{"compound": "LiEuO2", "space_group": "Pnma", "system": "(100) surface, 16.9 Å film", "method": "r2SCAN", "ionization potential [eV]": 4.59}
{"compound": "CdZn2Se3", "system": "freestanding sheet", "method": "EV93", "ionization potential [eV]": 5.69}
{"compound": "(001)-oriented Rb2PdH2 surface", "space_group": "I4/mmm", "system": "slab thickness = 19.0 Å", "method": "PBEsol", "ionization potential [eV]": 1.96}
{"compound": "MgCN2", "system": "(11-20) film, about 8 Å thick", "method": "HSE06", "ionization potential [eV]": 6.04}
{"compound": "K2MnHgCl6", "space_group": "P-1", "system": "(110) surface, 14.4 Å film", "method": "r2SCAN", "remark": "not the ground state", "ionization potential [eV]": 6.57}
{"compound": "(11-20)-oriented InAlPSb surface", "space_group": "R3m", "system": "slab thickness = 10.5 Å", "method": "r2SCAN+rVV10", "ionization potential [eV]": 4.93}
{"compound": "Zr2N2O", "space_group": "C2/m", "system": "(010) surface, 8.5 Å film", "method": "r2SCAN+D3(BJ)-ATM", "ionization potential [eV]": 4.68}
{"compound": "(110)-oriented NaCdAs surface", "space_group": "F-43m", "system": "slab thickness = 13.8 Å", "method": "LDA", "ionization potential [eV]": 3.64}
{"compound": "Na5BrI4", "space_group": "I4/mmm", "system": "(110) surface, 12.7 Å film", "method": "LDA", "ionization potential [eV]": 6.34}
{"compound": "(100)-oriented BeCd2SeTe2 surface", "space_group": "I-4m2", "system": "slab thickness = 6.4 Å", "method": "MS0", "ionization potential [eV]": 5.22}
{"compound": "YHBrI", "space_group": "R3m", "system": "freestanding sheet, 3-layer", "method": "TASK", "remark": "doubtful", "ionization potential [eV]": 6.67}
{"compound": "(001)-oriented Na4SnSe4 surface", "space_group": "P-421c", "system": "slab thickness = 10.9 Å", "method": "r2SCAN", "ionization potential [eV]": 5.91}
{"compound": "(100)-oriented CdNiF4 surface", "space_group": "Cmmm", "system": "slab thickness = 10.4 Å", "method": "r2SCAN", "ionization potential [eV]": 7.69}
{"compound": "(110)-oriented YMoN3 surface", "space_group": "P21/m", "system": "slab thickness = 8.9 Å", "method": "HSE06", "ionization potential [eV]": 5.98}
{"compound": "(11-20)-oriented Ca2AsI surface", "space_group": "R-3m", "system": "slab thickness = 4.3 Å", "method": "r2SCAN", "ionization potential [eV]": 4.11}
{"compound": "InGa4NAs4", "space_group": "R3m", "system": "(11-20) surface, 5.9 Å film", "method": "PBEsol", "ionization potential [eV]": 5.11}